compound, system, method, remark, relative energy with respect to the ferroelectric Pca2_1 film [meV per formula unit]
In-doped orthorhombic Pbcn HfO2 with 6.25% of cation sites doped and charge-compensating O vacancies on 1.56% of O sites, "clamped to the polar phase's (001) plane at 0% biaxial strain, in its own lowest orientation, one quasi-random Hf30In2O63 cell", r2SCAN+rVV10, not checked against measurements, 89.5
"antipolar orthorhombic (Pbca) Hf0.5Zr0.5O2 doped with 3.12 cat.% Sr, charge-compensated by oxygen vacancies on 1.56% of the O sites", "clamped to the polar phase's (001) plane at -3% biaxial strain, in its own lowest orientation, one quasi-random Zr16Hf15SrO63 cell", HSE06 on r2SCAN+rVV10 geometries, not checked against measurements, -85.4